First-principles data

an O vacancy with added NH near the interface of amorphous Al2O3 on ZnO(11-20), 0.5 Å into the amorphous Al2O3 from interface 1 by HISS (remark: one site in one model; shallow levels aren't counted; its depth differs with its charge) -> thermodynamically stable charge state for EF at the ZnO valence band maximum 2 e, q (EF at ZnO CBM) 0.00 e